Calculated properties

compound, space group, system, functional, remark, result
monoclinic La2Hf2O7, C2/m, -, r2SCAN+D3(BJ)-ATM, -, highest zone-centre vibration of the computed cell 801.9 cm⁻¹
CaRhSn, P4/nmm, -, GGA-PBEsol, without LO-TO splitting, top optical phonon 212 cm-1
cubic La6Al2O, Fm-3m, -, r2SCAN+SOC, -, volume 29 Å³/atom
MgLaNS, R3m, -, HSE, -, computed band gap 3.3 eV
orthorhombic Sr2Au2ZnSi5, Amm2, uniaxial strain ε = -0.5% along [100], HSE, -, volume 20 Å³/atom
orthorhombic K2AuBi, Cmcm, -, PBEsol+D3(BJ), -, computed smallest direct gap 1.081 eV
orthorhombic Fe2Co4NiPtB4, Amm2, -, GGA-PBEsol, doubtful: the cell and its end members may not have kept one structure, energy of mixing from FeCo2NiB2 and FeCo2PtB2 in the Fmm2 structure -3.507 meV/atom
monoclinic Zr2PtS4Se2, C2/m, -, rVV10, -, volume 23 Å³/atom
rhombohedral VB2, R-3m, -, LDA+SOC, -, density of states within about 0.2 eV of the Fermi level 0.199 states/eV per atom
ZrTi3Ag4In4, P-43m, -, SG4, -, energy of formation 0.1 eV/atom
orthorhombic Mo2Ru3Al, Cmmm, -, SevenNet-l3i5 (machine-learned potential), -, shear modulus (Hill average) 41.43 GPa; Young's modulus (Hill average) 117.4 GPa; Poisson's ratio (Hill average) 0.417; longitudinal speed of sound in a polycrystal 5.435 km/s; transverse speed of sound in a polycrystal 2.055 km/s; elastic Debye temperature 283.2 K
tetragonal Sr2SnAgN, P4/mmm, -, r²SCAN, -, "density of states within about 0.2 eV of the Fermi level 0.524 states/eV per atom; Drude plasma energy (mean over directions) 4.753 eV; Drude plasma energy (in the basal plane) 4.845 eV; resistivity times mean free path, ρλ (mean over directions) 14.11 10⁻¹⁶ Ω m²; resistivity times mean free path, ρλ (in the basal plane) 14.03 10⁻¹⁶ Ω m²; resistivity times mean free path, ρλ (along c) 14.26 10⁻¹⁶ Ω m²"